Simulation summary

* Gd2RuO6(10-10) slab (P-3): r2SCAN E_surf 1.0 J m-2
* CsNi2Sb2 (I4/mmm): r2SCAN+rVV10 formation enthalpy -0.3 eV per atom
* RbPtGa6(211) slab (P4/mmm): r2SCAN work function Φ 3.5 eV
* B3C2N5 (P3m1): r2SCAN+rVV10 bulk modulus B0 214 GPa
* Bi2SnO4 (I4/mmm): optB86b-vdW ρ 7.89 g cm⁻³, formation energy with respect to competing phases 374 meV atom⁻¹, DOS at the Fermi level 0.49 per eV per atom
* Mg2V2O7 (P21/c): r2SCAN formation enthalpy -2.8 eV per atom; vs experiment: Mg2V2O7 (phase not stated): formation enthalpy -2836 kJ/mol (298 K)
* YCuSb (P-6m2): r2SCAN rigidity modulus 48 GPa, modulus of elasticity in tension 121 GPa
* Na2CaHfTe4 (P2/m): r2SCAN formation enthalpy -1.3 eV per atom